Compound; Space group; Case; Functional; Remark; Result
Hf₂Mn₃Fe; R3̄m, No. 166; neutral manganese-on-iron antisite (Mn_Fe), 24-atom supercell; r2SCAN; doubtful: the average over energy may be far from the value at the Fermi level itself, and can even change the other way; near-Fermi-level density of states (DOS, window half-width ≈ 0.4 eV) 0.821 states/eV per atom
Nb₂Mn₃Rh; P6₃/mmc, No. 194; -; MS-B86bl; -; near-Fermi-level density of states (DOS, window half-width ≈ 0.4 eV) 1.025 states/eV per atom
Sn₃Te; P4/mmm, No. 123; sulfur replacing tellurium (S_Te), sublattice concentration 1/8; WC; -; near-Fermi-level density of states (DOS, window half-width ≈ 0.4 eV) 0.431 states/eV per atom
YSc₂GaC; P4/mmm, No. 123; -; HSEsol; -; "near-Fermi-level density of states (DOS, window half-width ≈ 0.4 eV) 0.157 states/eV per atom; VRH shear modulus G 90.07 GPa; modulus of elasticity (Hill average) 209.9 GPa; elastic tensor component C11 238.7 GPa; elastic tensor component C12 50.08 GPa; elastic tensor component C13 29.66 GPa"
full-Heusler MnFe₂Si; -; magnesium replacing silicon (Mg_Si), sublattice concentration 1/8; PBEsol; -; "near-Fermi-level density of states (DOS, window half-width ≈ 0.4 eV) 0.795 states/eV per atom; electron spin polarization in an energy window around EF 80.96 %; total magnetic moment per cell 22 μB; largest atomic spin magnetic moment 2.454 μB"
Zr₂MoFe₃; R3̄m, No. 166; -; N12; -; "near-Fermi-level density of states (DOS, window half-width ≈ 0.4 eV) 1.116 states/eV per atom; largest atomic spin magnetic moment 1.575 μB"
Ta5Ti2C7; R-3m; Si substituting for C (site 1 of 4), 14.3% Si; TM; -; near-Fermi-level density of states (DOS, window half-width ≈ 0.4 eV) 0.367 states/eV per atom
TiTaMo₂Co₁₂; P6̄m2, No. 187; -; HISS; -; near-Fermi-level density of states (DOS, window half-width ≈ 0.4 eV) 0.345 states/eV per atom
OsO₂Cl₂; -; neutral osmium-on-chlorine antisite (Os_Cl) in a sheet, 20-atom supercell; HSE06; -; near-Fermi-level density of states (DOS, window half-width ≈ 0.4 eV) 0.360 states/eV per atom
Mg2PtGaO6; R3; Cd substituting for Ga, 1 in 4; PBEsol; -; near-Fermi-level density of states (DOS, window half-width ≈ 0.4 eV) 0.459 states/eV per atom
Sc₃RuPd₂; P4/mmm, No. 123; neutral ruthenium vacancy (V_Ru), 24-atom supercell; r2SCAN; -; near-Fermi-level density of states (DOS, window half-width ≈ 0.4 eV) 0.536 states/eV per atom
Sn3Ge7Si2; Cm; Al substituting for Ge (site 3 of 7), 1 in 21; optB88-vdW; -; near-Fermi-level density of states (DOS, window half-width ≈ 0.4 eV) 0.127 states/eV per atom